DFT results

aluminum nitride AlN, lithium at the aluminum position paired with scandium at the aluminum position, charge +1, spin 3/2, about Cs symmetry, nucleus: N with 2 Al at 1.86 Å, 1 Li at 1.99 Å and 1 Sc at 2.03 Å, 3.28 Å from the atom with the most spin by PBEsol on HSE06 geometries -> ¹⁴N Fermi contact hyperfine constant 4.66 MHz, dipolar hyperfine coupling T of ¹⁴N (A∥ = A_iso + 2T) 3.28 MHz, CQ(¹⁴N) 1.76 MHz, spin density integrated over the atom's Voronoi cell 0.332 electrons
gallium nitride GaN, potassium at the gallium position, charge +1, spin 3/2, about Cs symmetry, nucleus: N with 3 Ga at 1.94 to 1.96 Å and 1 K at 2.36 Å, with the most spin, mean of 3 alike by r²SCAN on HSE06 geometries (remark: a state with opposed spins is lower; the ground state is unsure; in a test radical the isotropic part was over 25% off the all-electron value) -> ¹⁴N Fermi contact hyperfine constant 17.8 MHz, dipolar hyperfine coupling T of ¹⁴N (A∥ = A_iso + 2T) 12.4 MHz
hexagonal BN, boron-on-nitrogen antisite defect paired with a boron-on-nitrogen antisite defect, at the measured lattice, charge +1, spin 1/2, about Cs symmetry, nucleus: N with 3 B at 1.33 to 1.44 Å, 2.73 Å from the atom with the most spin by PBEsol on HSE06 geometries -> ¹⁴N Fermi contact hyperfine constant 1.34 MHz, dipolar hyperfine coupling T of ¹⁴N (A∥ = A_iso + 2T) 4.77 MHz, CQ(¹⁴N) -1.26 MHz, spin density integrated over the atom's Voronoi cell 0.087 electrons